compound, symmetry, system, theory, ¹⁷O isotropic hyperfine coupling constant [MHz], anisotropic part b of the ¹⁷O hyperfine interaction (A∥ = a_iso + 2b) [MHz], nuclear quadrupole coupling constant of ¹⁷O [MHz], quadrupolar asymmetry parameter η_Q, integrated spin magnetization in the atom's Voronoi volume [electrons], s-orbital spin population in the atom's PAW sphere [electrons]
alpha-quartz SiO2, P3221, "Hf on Si's site next to S on O's site, charge +3, spin 1/2, about C1 symmetry, nucleus: O with 1 Si at 1.66 Å and 1 Hf at 1.89 Å, 2.93 Å from the atom with the most spin", HSE, -7.26, -2.52, -3.07, 0.22, 0.020, 0.001